According to r2SCAN+SOC, a neutral Pd-on-La antisite (12-fold site) in La2Pd5Si2 (P4/mmm) (36-atom cell, from the pure elements) (remark: doubtful: it includes the strain energy of another functional's geometry) has an energy of formation of 2.61 eV.

According to r2SCAN+D4, neutral antisite P on the As sublattice (site 1 of 3) in orthorhombic Al7P2As5 (Imm2, #44) (28-atom simulation cell, with respect to the elemental phases) has an energy of formation of -0.23 eV.

At the r2SCAN+rVV10 level, a neutral missing Ni atom in tetragonal Ni4AuGa3 (P4/mmm, #123) (32-atom simulation cell, with respect to the elemental phases) shows an energy of formation of 0.43 eV.

According to r2SCAN+rVV10, the neutral H interstitial in rhombohedral CrZrCN (R3m, #160) (28-atom simulation cell, with respect to the elemental phases) (remark: not the ground state; doubtful: it includes the strain energy of another functional's geometry) has an energy of formation of 0.78 eV.

According to optB88-vdW, a neutral missing Cu atom (site 4 of 7) in triclinic Pd2Cu13 (P-1, #2) (30-atom simulation cell, Cu-rich chemical potentials) (remark: doubtful: it includes the strain energy of another functional's geometry) has an energy of formation of 0.74 eV.

At the PBEsol level, a neutral N interstitial in Hf2TaNbC4 (I4/mmm) (32-atom cell, from the pure elements) shows an energy of formation of 3.47 eV.

At the r2SCAN level, neutral antisite Au on the Pd sublattice in cubic ScPdAuZn (F-43m, #216) (32-atom simulation cell, with respect to the elemental phases) shows an energy of formation of 0.32 eV.

According to r2SCAN, a neutral O vacancy (next to 2 Hf and 1 Ti) in Hf2TiGeO8 (P2/m) (24-atom cell, from the pure elements) has an energy of formation of 6.79 eV.

According to r2SCAN+SOC, a neutral missing Zr atom in trigonal ZrTa3Al2C2 (P3m1, #156) (32-atom simulation cell, with respect to the elemental phases) has an energy of formation of 4.29 eV.

At the r2SCAN-L level, a neutral Pd-on-W antisite in Mg2WPd9 (P4/mmm) (48-atom cell, from the pure elements) (remark: doubtful: it includes the strain energy of another functional's geometry) shows an energy of formation of -0.10 eV.

According to AM05, the neutral In self-interstitial in tetragonal RuIn2 (P4/mmm, #123) (24-atom simulation cell, In-rich chemical potentials) (remark: doubtful: it includes the strain energy of another functional's geometry) has an energy of formation of 1.45 eV.

According to SevenNet-0 (machine-learned potential), a neutral Cu vacancy in ScCu2Al3 (P6/mmm) (36-atom cell, from the pure elements) has an energy of formation of 0.85 eV.

According to PET-OMAD-S (machine-learned potential), the neutral H interstitial in monoclinic Ti3Ni4Ge2Si2 (C2/m, #12) (33-atom simulation cell, with respect to the elemental phases) has an energy of formation of 0.32 eV.

At the PBEsol level, neutral antisite Se on the Sb sublattice (next to 1 Se and 5 Te) in a sheet of BiSbTe2Se (20-atom simulation cell, with respect to the elemental phases) shows an energy of formation of 1.12 eV.

At the PET-OMat-S (machine-learned potential) level, a neutral Co-on-Mo antisite in MoCo2Al (Fm-3m) (32-atom cell, from the pure elements) shows an energy of formation of -0.08 eV.

According to PBEsol, a neutral missing As atom (site 2 of 2) in orthorhombic Ga3NAs2 (C2221, #20) (24-atom simulation cell, with respect to the elemental phases) (remark: doubtful: it relaxed to a cell whose proportions differ from the given one's by over 8%) has an energy of formation of 2.27 eV.

According to r2SCAN+D3(BJ), a neutral missing Ta atom (site 1 of 2) in monoclinic MgZrTa2O8 (P2, #3) (24-atom simulation cell, with respect to the elemental phases) has an energy of formation of 18.65 eV.

According to r2SCAN+D3(BJ), neutral antisite Ge on the Ti sublattice (14-fold site) in hexagonal Ti6IrGe2 (P-62m, #189) (27-atom simulation cell, with respect to the elemental phases) has an energy of formation of 0.51 eV.

At the PBEsol level, a neutral missing Ba atom in Fe-langasite Ba3Fe3Si2TaO14 (46-atom simulation cell, with respect to the elemental phases) (remark: not the ground state; doubtful: the cell isn't fully relaxed) shows an energy of formation of 7.78 eV.

According to HSE06, a neutral Sn vacancy in Mg2YSnN (P4/mmm) (30-atom cell, from the pure elements) (remark: doubtful: it includes the strain energy of another functional's geometry) has an energy of formation of 3.26 eV.

At the PBEsol level, a neutral missing As atom (next to 2 Al and 2 In) in triclinic In3AlAs2Sb2 (P1, #1) (32-atom simulation cell, with respect to the elemental phases) shows an energy of formation of 2.62 eV.

According to MS-PBEl, neutral antisite Pd on the Cu sublattice in tetragonal Hf4PdCu (P4/mmm, #123) (54-atom simulation cell, with respect to the elemental phases) (remark: doubtful: it includes the strain energy of another functional's geometry) has an energy of formation of -1.12 eV.

At the r2SCAN+rVV10 level, a neutral S vacancy (site 7 of 7) in Nb3MoS7Se (R3m) (36-atom cell, from the pure elements) shows an energy of formation of 2.63 eV.

At the r2SCAN level, a neutral missing Se atom (site 1 of 2) in triclinic Y6GeP2Se3 (P-1, #2) (36-atom simulation cell, with respect to the elemental phases) shows an energy of formation of 4.74 eV.